According to HSEsol, neutral Cuᵢ in CuIrNiS₄ (Imma) (supercell size: 28 atoms) has a D(E) averaged from about 0.4 eV below to about 0.4 eV above EF of 0.204 states/eV per atom.

At the r²SCAN+rVV10 level, As_S (site 2 of 3) in In₆S₃Se₂Te (P3m1) (1 out of 9) shows a substitutional energy of 1.73 eV.